Simulation summary

HSE06 run on orthorhombic MgSiO3 in Imm2, fluorine-on-oxygen substitution (site 1 of 4), 1/18 substitution finished: calculated largest gap near EF = 5.853 eV, calculated E_gap (HOMO-LUMO) = 0.000 eV; vs experimental value: undoped MgSiO3 (enstatite, Pbca): band gap = 8.8 eV (300 K, normal-incidence specular reflectance)
PET-MAD-S 1.6 (machine-learned potential) run on (001) orthorhombic CuAg surface in Cmmm, 9.6 Å thin film finished: surface energy = 1.37 J m-2
PBEsol run on triclinic Ni5Rh4Co2 in P-1 finished: average distance between Co and its 12 nearest neighbours = 2.533 Å
MACE-MPA-0 (machine-learned potential) run on triclinic Cs4Se2TeS3 in P1 finished: volume = 40.4 A^3/atom
LDA+SOC run on Al2Ga2Mn3, (100)-oriented film, approximately 8 Å thick, indexed in the unit cell of the ordered structure finished: density of electronic states g(E) within roughly 0.2 eV on either side of the Fermi level = 0.783 states/eV per atom, highest spin moment of any atom = 2.867 Bohr magnetons, maximum on-site orbital magnetic moment (absolute value) = 0.027 Bohr magnetons
r2SCAN run on monoclinic Rh3MgB in C2, zinc-on-magnesium substitution, 1/6 substitution finished: substitution energy E_sub = 0.63 eV
PBEsol run on (100) tetragonal Ti2FeSi2 surface in P4/mbm, 6.0 Å thin film (remark: doubtful: the cells may be in different spin or electronic states, so their differences needn't come from the stated change) finished: density of electronic states g(E) within roughly 0.2 eV on either side of the Fermi level = 0.932 states/eV per atom
r2SCAN run on orthorhombic Co2ZrHf3 in Pmc21 finished: density of electronic states g(E) within roughly 0.4 eV on either side of the Fermi level = 0.686 states/eV per atom